Calculated properties

formula  system  theory  remark  result
NbI5(a) → NbI4(a) + I(a) on Si-terminated NbSi2(10-12) predosed to a coverage of 7.8 Cl atoms/nm²  slab area 1.53 × 10⁻¹⁴ cm² per cell  optB88-vdW//rev-vdW-DF2  the same calculation in rev-vdW-DF2 missed its lab check on clean surfaces' barriers; the layer has a lower arrangement that the search missed; the surface itself rearranges; counts from the reactant's rearranged layer; the top may be too high, as its layer is in a higher form than the reactant's; any barrier to entering the layer is left out; no saddle, as the path falls straight to the products  barrier along the proposed path, relative to the gas-phase reactant -0.75 eV
amorphous oxide of Ga and Zn in the atomic ratio 1:2  O atom (neighbours Ga at 1.83 Å (which has 4 O), Zn at 1.88 Å (4 O), Zn at 1.92 Å (4 O); 3.75 Å from the defect) at an O vacancy (charge +2; the missing O was bonded to 1 Ga and 2 Zn; nearest metals Zn at 2.4 Å, Ga at 2.4 Å, Zn at 3.0 Å, Zn at 3.2 Å and Zn at 3.5 Å), smeared by 1 eV, energy axis anchored to the peak position measured for ZnO  LAK with a full core hole on r2SCAN geometries  not checked against measurements; a learned potential made the glass  O K-edge XAS peak cross-section (1st of 3 peaks) 1.14 Mb; O K-edge absorption cross section at the 2nd of 3 peaks 0.67 Mb; photoabsorption cross-section σ at the 3rd of 3 O K-edge peaks 0.42 Mb